DFT results

* missing O atom with added H near the Al2O3-on-In-terminated-InP(001) interface, 0.1 Å into the amorphous Al2O3 from interface 1, the upper cation-terminated (001) face of InP against Al2O3: DFT-HSE06 (remark: one site in one model; includes a wider rearrangement of the stack; not checked against measurements) H binding energy at fixed charge state q = +1 (free-atom reference, positive = bound) 3.53 eV, H binding energy at fixed charge state q = 0 (free-atom reference, positive = bound) 2.29 eV, H binding energy at fixed charge state q = -1 (free-atom reference, positive = bound) 2.44 eV, H binding energy Eb (free-atom reference, positive if bound, EF at the InP CBM) 2.42 eV
* C on N's site with added H near the interface of pseudomorphic Al0.25Ga0.75N on GaN(0001), 4.2 Å into the GaN from interface 1, the Ga face, (0001), of GaN against Al0.25Ga0.75N: DFT-r2SCAN (remark: one site in one model; the passivant doesn't stay bonded at the defect; not checked against measurements) H binding energy at fixed charge state q = +1 (free-atom reference, positive = bound) 2.63 eV
* near-interface C_O plus H in an a-HfO2/a-InGa3Zn2O8 stack, z = 1.9 Å into amorphous InGa3Zn2O8, with z = 0 at interface 1: DFT-HSE06 (remark: one site in one model; includes a wider rearrangement of the stack; the passivant doesn't stay bonded at the defect; not checked against measurements) H binding energy at fixed charge state q = +4 (free-atom reference, positive = bound) 0.54 eV, H binding energy at fixed charge state q = +2 (free-atom reference, positive = bound) 0.55 eV
* O vacancy with added H near the interface of orthorhombic Hf0.5Zr0.5O2(100) on amorphous SiO2, 0.3 Å deep in the o-phase Hf0.5Zr0.5O2, relative to interface 2: HISS (remark: one site in one model; the passivant doesn't stay bonded at the defect; includes a wider rearrangement of the stack; its depth differs with its charge; not checked against measurements) binding energy (positive if bound) relative to a free H atom (Fermi level at the CBM of orthorhombic Hf0.5Zr0.5O2) 0.26 eV
* H-decorated Pt_Si near the (001) Si–Si3N4 interface, 3.9 Å on the silicon side of interface no. 1: DFT-r2SCAN (remark: one site in one model; not checked against measurements) binding energy Eb with respect to a free H atom (EF at the Si CBM, Eb > 0 if bound) 2.40 eV
* Si on Ga's site with added H near the interface of Al2O3 on GaN(0001), distance from interface 1 6.1 Å, within GaN, (0001) Ga-face in contact with Al2O3: HISS (remark: one site in one model; the passivant doesn't stay bonded at the defect; not checked against measurements) H binding energy at fixed charge state q = +1 (free-atom reference, positive = bound) -0.76 eV, binding energy of H in the p-type limit (EF at the GaN VBM, free-atom reference, positive if bound) 3.12 eV, energy released on binding a free H atom with the Fermi level in the middle of the GaN band gap 1.09 eV
* C_Si–H complex near the interface between SiO2 and the polar faces of 4H-SiC, 3.8 Å deep in 4H-SiC, interface 2, C-face (000-1) 4H-SiC/SiO2: HISS (remark: one site in one model; not checked against measurements) BE w.r.t. free H atom (positive = bound, EF at 4H-SiC CB edge) 2.58 eV
* missing O atom with H added, near the boundary of amorphous La2O3 on amorphous SiO2, z = 2.4 Å into amorphous La2O3, with z = 0 at interface 1: HISS (remark: one site in one model; a lower structure may be missing; the passivant doesn't stay bonded at the defect; an unsure charge correction; its depth differs with its charge; not checked against measurements) Eb(H) at EF = EV of a-La2O3 (vs. free H atom, Eb > 0 means bound) 6.44 eV, detachment energy of hydrogen as a free atom when the Fermi level lies at midgap of amorphous La2O3 3.77 eV
* two-Si-coordinated N dangling bond with extra H near the interface of Si3N4 and the polar faces of GaN, 2.5 Å into amorphous Si3N4 from interface 2 (N face, (000-1), of GaN): HISS (remark: one site in one model; a lower structure may be missing; a form with H as a separate proton is probably lower; not checked against measurements) H binding energy at fixed charge state q = 0 (free-atom reference, positive = bound) 4.29 eV, binding energy of H in the p-type limit (EF at the GaN VBM, free-atom reference, positive if bound) 2.07 eV
* a Si vacancy with added H near the interface of HfO2/SiO2 on Si(001), 3.0 Å into the Si from interface 1, the upper (001) face of Si against SiO2: HISS (remark: one site in one model; a nearby site is lower; a lower state of another sort isn't counted; not checked against measurements) H binding energy at fixed charge state q = +1 (free-atom reference, positive = bound) 3.41 eV, H binding energy at fixed charge state q = 0 (free-atom reference, positive = bound) 3.57 eV, H binding energy at fixed charge state q = -1 (free-atom reference, positive = bound) 3.19 eV, dissociation energy to release a free H atom with the Fermi level at the VBM of Si (positive if bound) 3.41 eV, dissociation energy to release a free H atom with the Fermi level at midgap of Si (positive if bound) 3.57 eV, binding energy Eb with respect to a free H atom (EF at the Si CBM, Eb > 0 if bound) 3.19 eV
* an O vacancy with added H near the interface of monoclinic HfO2(001) on amorphous SiO2, 1.5 Å into the monoclinic HfO2 from interface 1: DFT-r2SCAN (remark: one site in one model; the defect moves or rebonds away from this site; its rebonding leaves an atom further out short of a bond; includes a wider rearrangement of the stack; not checked against measurements) binding energy (positive if bound) relative to a free H atom (Fermi level at the CBM of monoclinic HfO2) 2.94 eV
* Ga vacancy plus added H near the amorphous HfO2/amorphous InGaZnO4 interface, z = 1.0 Å into amorphous InGaZnO4, with z = 0 at interface 1: HISS (remark: one site in one model; includes a wider rearrangement of the stack; an unsure charge correction; a broken-symmetry spin state; its depth differs with its charge; not checked against measurements) H binding energy at fixed charge state q = +1 (free-atom reference, positive = bound) 5.52 eV
* an O dangling bond (backed by one Si) with added H near the interface of amorphous SiO2 on monolayer MoS2, 2.4 Å into the amorphous SiO2 from interface 2: HISS (remark: one site in one model; a lower structure may be missing; the same calculation in HSE06 missed its lab check) H binding energy at fixed charge state q = 0 (free-atom reference, positive = bound) 5.46 eV, H binding energy vs. the free atom, positive when bound, EF at the 1L-MoS2 VBM 5.46 eV, E_bind (free H atom reference, >0 = bound), EF at midgap of single-layer MoS2 5.16 eV, binding energy (positive if bound) relative to a free H atom, Fermi level at the CBM of monolayer MoS2 4.09 eV
* near-interface N_O plus H in an a-HfO2/a-InGaZn4O7 stack, z = 0.5 Å into amorphous InGaZn4O7, with z = 0 at interface 1: DFT-HSE06 (remark: one site in one model; the defect moves or rebonds away from this site; the passivant doesn't stay bonded at the defect; a nearby site is lower; a lower state of another sort isn't counted; includes a wider rearrangement of the stack; its depth differs with its charge; not checked against measurements) H binding energy at fixed charge state q = +4 (free-atom reference, positive = bound) 3.63 eV
* an O vacancy with added H near the interface of amorphous HfO2 on monolayer WS2, 1.1 Å into the amorphous HfO2 from interface 1: r2SCAN+rVV10 (remark: one site in one model; the defect moves or rebonds away from this site; a lower structure may be missing; the passivant doesn't stay bonded at the defect; not checked against measurements) H binding energy at fixed charge state q = +2 (free-atom reference, positive = bound) 0.53 eV
* C substituting for O together with added H near the amorphous SiO2/amorphous InGaZnO4 interface (structural model 2), z = 6.6 Å into amorphous InGaZnO4, with z = 0 at interface 1: DFT-HSE06 (remark: one site in one model; not checked against measurements) H binding energy at fixed charge state q = -1 (free-atom reference, positive = bound) 3.72 eV
* near-interface C_O plus H in an a-Al2O3/a-InGaZnO4 stack, z = 6.3 Å into amorphous InGaZnO4, with z = 0 at interface 2: DFT-r2SCAN (remark: one site in one model; the defect moves or rebonds away from this site; an unsure charge correction; its depth differs with its charge; the passivant doesn't stay bonded at the defect; not checked against measurements) Eb(H) at EF = EV of a-InGaZnO4 (vs. free H atom, Eb > 0 means bound) 3.94 eV, detachment energy of hydrogen as a free atom when the Fermi level lies at midgap of amorphous InGaZnO4 3.19 eV, H binding energy with EF at the conduction band edge of a-InGaZnO4 (free-atom reference, positive = bound) 2.43 eV
* interfacial N dangling bond backed by two Ga and one Al, with H added, in Si3N4 on the polar faces of Al0.25Ga0.75N, distance from interface 2 1.1 Å, within Al0.25Ga0.75N, (000-1) N-face in contact with Si3N4: DFT-r2SCAN (remark: one site in one model; a lower structure may be missing; not checked against measurements) H binding energy at fixed charge state q = 0 (free-atom reference, positive = bound) 4.81 eV, binding energy of H in the p-type limit (EF at the Al0.25Ga0.75N VBM, free-atom reference, positive if bound) 4.81 eV, energy released on binding a free H atom with the Fermi level in the middle of the Al0.25Ga0.75N band gap 4.38 eV, H binding energy Eb (free-atom reference, positive if bound, EF at the Al0.25Ga0.75N CBM) 2.93 eV
* near-interface Zn_In plus H in an a-HfO2/a-In2O3 stack, z = 3.1 Å into amorphous In2O3, with z = 0 at interface 1: DFT-HSE06 (remark: one site in one model; includes a wider rearrangement of the stack; its depth differs with its charge; not checked against measurements) H binding energy at fixed charge state q = 0 (free-atom reference, positive = bound) 5.54 eV
* missing O atom with added H near the Al2O3-on-As-terminated-In0.5Ga0.5As(001) interface, in amorphous Al2O3, 2.8 Å from interface 1, where the upper (001) face of In0.5Ga0.5As, terminated by As, meets Al2O3: DFT-HSE06 (remark: one site in one model; not checked against measurements) H binding energy at fixed charge state q = 0 (free-atom reference, positive = bound) 1.50 eV, binding energy of H in the p-type limit (EF at the In0.5Ga0.5As VBM, free-atom reference, positive if bound) 2.76 eV, energy released on binding a free H atom with the Fermi level in the middle of the In0.5Ga0.5As band gap 2.50 eV, H binding energy Eb (free-atom reference, positive if bound, EF at the In0.5Ga0.5As CBM) 2.24 eV
* SiO2 on Si(001), Si dangling bond (backed by three Si, a centre of the Pb family) with added H near the interface, 1.0 Å into the Si from interface 1: DFT-HSE06 (remark: one site in one model; a lower structure may be missing; this method missed its lab check) H binding energy at fixed charge state q = 0 (free-atom reference, positive = bound) 3.49 eV, dissociation energy to release a free H atom with the Fermi level at the VBM of Si (positive if bound) 3.49 eV, dissociation energy to release a free H atom with the Fermi level at midgap of Si (positive if bound) 3.49 eV, binding energy Eb with respect to a free H atom (EF at the Si CBM, Eb > 0 if bound) 3.14 eV
* near-interface W_Zn plus H in an a-Al2O3/a-InGaZn4O7 stack, z = 2.7 Å into amorphous InGaZn4O7, with z = 0 at interface 1: DFT-r2SCAN (remark: one site in one model; includes a wider rearrangement of the stack; an unsure charge correction; not checked against measurements) Eb(H) at EF = EV of a-InGaZn4O7 (vs. free H atom, Eb > 0 means bound) 4.25 eV, detachment energy of hydrogen as a free atom when the Fermi level lies at midgap of amorphous InGaZn4O7 3.59 eV, H binding energy with EF at the conduction band edge of a-InGaZn4O7 (free-atom reference, positive = bound) 2.93 eV
* •N≡Ga3 dangling bond with an added H, near the interface of HfO2 on GaN(0001), distance from interface 2 1.2 Å, within GaN, (000-1) N-face in contact with HfO2: DFT-r2SCAN (remark: one site in one model; a lower structure may be missing; not checked against measurements) H binding energy at fixed charge state q = 0 (free-atom reference, positive = bound) 4.61 eV, binding energy of H in the p-type limit (EF at the GaN VBM, free-atom reference, positive if bound) 4.61 eV, energy released on binding a free H atom with the Fermi level in the middle of the GaN band gap 3.63 eV, H binding energy Eb (free-atom reference, positive if bound, EF at the GaN CBM) 2.45 eV
* near-interface V_S–H defect in an a-HfO2/ML MoS2 stack, 1.5 Å from interface 1 in monolayer MoS2: r2SCAN+rVV10 (remark: one site in one model; the passivant doesn't stay bonded at the defect; its depth differs with its charge; not checked against measurements) H binding energy vs. the free atom, positive when bound, EF at the 1L-MoS2 VBM 4.50 eV, E_bind (free H atom reference, >0 = bound), EF at midgap of single-layer MoS2 3.64 eV